DFT results

crystal; symmetry; theory; result
Ce₇Rh₃; #186; r²SCAN; nearest neighbours (Ce–Rh) 2.81 Å
Cu2HgI4; P-42m; r2SCAN+rVV10; "nearest neighbours (Cu–I) 2.60 Å; nearest neighbours (Hg–I) 2.82 Å"
AgGa₄S₇; #31; r2SCAN+rVV10; "nearest neighbours (Ga–S) 2.25 Å; nearest neighbours (Ag–S) 2.42 Å"
K₂LaPu₃O₁₂; #12; r2SCAN+U; "nearest neighbours (Pu–O) 1.81 Å; nearest neighbours (La–O) 2.55 Å; nearest neighbours (K–O) 2.64 Å"
Sc₃Cu₃Bi₄; #220; r²SCAN; "nearest neighbours (Cu–Bi) 2.66 Å; nearest neighbours (Sc–Cu) 2.92 Å"
LaNpBr₆; #174; r2SCAN+rVV10; "nearest neighbours (Np–Br) 3.06 Å; nearest neighbours (La–Br) 3.09 Å"
Sr₁₀Al₂ClF₂₅; #227; r²SCAN; "nearest neighbours (Al–F) 1.78 Å; nearest neighbours (Sr–F) 2.42 Å; nearest neighbours (Sr–Cl) 3.19 Å"
Na2Mn3PuS6; C2/m; r²SCAN; "nearest neighbours (Mn–S) 2.55 Å; nearest neighbours (Pu–S) 2.70 Å; nearest neighbours (Na–S) 2.79 Å"